Computed values

barium carbodiimide in I4/mcm, #140, carriers: electrons / PBEsol, with HSE06's band energies / HSE06 electron DOS effective mass 0.81 m0